1. B substituting for Si in plane 3 (site 2, 4 Si neighbors) at the a-Ti$_{0.50}$Si$_{0.50}$/Si interface, sample 1: r2SCAN extra volume due to the impurity atom -12.6 Å3, residual energy E$_{res}$ after removing the dopant 0.00023 eV, magnitude of the volume change remaining once the dopant is removed 0.071 Å3
2. amorphous Ti$_{0.50}$Si$_{0.50}$ contact on Si (sample 23) with Sb at void site 1 of the film, next to 4 Ti and 5 Si atoms: HSE06 + spin-orbit coupling segregation energy relative to the bulk -1.01 eV, change in electron Schottky barrier height -0.077 eV